Calculated properties

AlNi₂PrSi₂ [Cmmm, no. 65] by DFT (r2SCAN) -> line resistivity at 8 nm linewidth and 300 K (square cross-section, r2SCAN) 28.5 μΩ·cm
Pd4BH2 [Cmmm] by DFT (r2SCAN) -> average volume per atom 10.8 Å3/atom
SnNi₂Dy₂ [P4/mbm, no. 127] by DFT (r2SCAN) -> ΔEf -0.61 eV/atom
MgLi₃Si₄ [P4₁, no. 76] by DFT (r2SCAN) -> crystal density 2.05 g/cm3, E_hull (compound itself excluded from the hull) 86 meV atom⁻¹, energy of cohesion 3.25 eV/atom, DOS at EF 0.23 per eV per atom